Computed values

We ran DFT (r2SCAN) on Ba₂Ag₃Se₂Te₂ (space group I4/mmm) and found that its D_calc is 6.182 g cm⁻³, its avg. NN distance rNN is 2.901 Å, its lattice parameter a is 5.369 Å, its unit cell dimension c is 18.85 Å and its mean distance d_avg of the 2 nearest atoms from the Te site is 2.684 Å. When W3MoCu2Ga10 (space group P4/mmm) is calculated with DFT-PBEsol, the D_calc is 10.61 g cm⁻³, the avg. NN distance rNN is 2.627 Å, the lattice parameter a is 5.254 Å, the unit cell dimension c is 8.342 Å and the mean distance d_avg of the 12 nearest atoms from the Ga site is 2.748 Å.